DFT results

1. interphase-boundary diffusion of Si along coincidence-matched Rh(111)/β-Si3N4(0001), periodic interface cell with 25:3 surface cells, 30° between the lattices, Si3N4 strain 2% × 2%: r2SCAN (remark: this method missed its lab check; an idealized interface) Si_Rh–V_Rh pair migration barrier along [-101] 1.82 eV, Si_Rh–V_Rh pair migration barrier along [1-21] 1.82 eV, silicon interstitial or interstitialcy migration barrier in the [-101] direction 1.86 eV, silicon interstitial or interstitialcy migration barrier in the [1-21] direction 1.86 eV